1. gas-phase ligand exchange GeCl4 + Al(N(CH3)2)3 → GeCl3N(CH3)2 + Al(N(CH3)2)2Cl: PW6B95-D3(BJ)//ωB97X-D3(BJ) (remark: not checked against measurements) reaction enthalpy ΔH_r (298 K) -49.3 kJ mol⁻¹